## hafnium titanium vanadium oxide (Hf₂TiVO₈) [P2/m]
DFT (PBE) results
formation energy: -3.06 eV atom⁻¹

## Fe2CoPdB2 [Pma2]
PET-OMat-S (machine-learned potential) results
formation energy: -0.15 eV atom⁻¹

## PbSnO₂Se [P4/mmm]
DFT (PBEsol) results
formation energy: -0.83 eV atom⁻¹

## indium scandium oxide (InSc₃O₆) [Cm]
rSCAN results
remark: doubtful: it includes the strain energy of another functional's geometry
formation energy: -3.29 eV atom⁻¹

## GeSi₉ [Imm2]
DFT (PBE) results
remark: doubtful: it includes the strain energy of another functional's geometry
formation energy: 0.01 eV atom⁻¹

## Ti-W-Cu compound Ti₂W₂Cu [Cm]
DFT-LDA results
remark: doubtful: it includes the strain energy of another functional's geometry
formation energy: 0.10 eV atom⁻¹

## MoAl2B2 [Imm2]
DFT-LDA results
remark: doubtful: it includes the strain energy of another functional's geometry
formation energy: 0.01 eV atom⁻¹

## orthorhombic cesium lead bromide
PBE+D3(BJ) results
remark: doubtful: it includes the strain energy of another functional's geometry
formation energy: -1.53 eV atom⁻¹